DFT results

Formula & Space group & System & Method & Result \\
\hline
ordered Ga0.5Al0.5As & Cm, monoclinic & - & HSE06 & calculated widest gap in the density of states around EF 1.715 eV; calculated energy gap between occupied and unoccupied states 1.715 eV \\
(11-20) η-Hf3N2 surface & R-3m, rhombohedral & 8.0 Å thick film & rev-vdW-DF2 & vacuum work function 3.42 eV \\